DFT results

[hybrid DFT (HSE06)] CsKRb2Te2 (P-3m1): calculated band-gap energy = 2.43 eV
[hybrid DFT (HSE06)] AuSn2 (R-3m, rhombohedral): calculated band-gap energy = 0.00 eV; vs expt.: AuSn2 (Pbca): band gap = 0 eV (a metal, no gap)
[hybrid DFT (HSE06)] ordered Mg0.75Zn0.25O (Cmmm, orthorhombic), biaxially strained by +1.2% in the (001) plane: calculated band-gap energy = 5.10 eV
[r2SCAN+SOC] Zr2PdSi2 (C2/m, monoclinic): calculated band-gap energy = 0.00 eV
[TASK] Mg4Zn2S4TeSe (Cm, monoclinic), under +1.5% shear between [001] and [010]: calculated band-gap energy = 4.52 eV
[HLE17] InAlO3 (R3m, rhombohedral), biaxially strained by -2.4% in the (11-20) plane: calculated band-gap energy = 3.11 eV
[HISS] CrB-type ZrSi, biaxially strained by +3% in the (010) plane: calculated band-gap energy = 0.00 eV; vs expt.: unstrained ZrSi (B27, Pnma): band gap = 0 eV (metallic, no gap)
[hybrid DFT (HSE06)] Sc2In2S (R-3m, rhombohedral): calculated band-gap energy = 0.00 eV
[DD-r2SCANH] zinc-blende BeTe: calculated band-gap energy = 3.04 eV; vs expt.: band gap = 2.8 eV
[hybrid DFT (HSE06)] Ni2Ga (I4/mcm), at 8 GPa: calculated band-gap energy = 0.00 eV
[HSE12s] RuIrNiAl3 (P3m1): calculated band-gap energy = 0.00 eV
[HSEsol] SnCo3Ge2 (P6/mmm): calculated band-gap energy = 0.00 eV
[RS-DDH] chalcopyrite CuGaTe2 (I-42d, tetragonal): calculated band-gap energy = 1.04 eV; vs expt.: band gap = 1.24 eV (300 K, p-type)
[MN12-SX] ordered PtS0.5Se0.5 (P-4m2, tetragonal): calculated band-gap energy = 1.68 eV
[DFT (r2SCAN)] Bi2Te3-type In2Te3 (R-3m, rhombohedral), uniaxial [0001] strain of +1.2%: calculated band-gap energy = 0.00 eV; vs expt.: unstrained In2Te3 (α, F-43m): band gap = 1.1 eV (298 K)
[DFT (LDA)] HgSe (Pnma, orthorhombic), -2.25% equibiaxial strain in (100), other strain components zero: calculated band-gap energy = 0.00 eV; vs expt.: unstrained HgSe (F-43m): band gap = 0.0 eV (zero-gap material)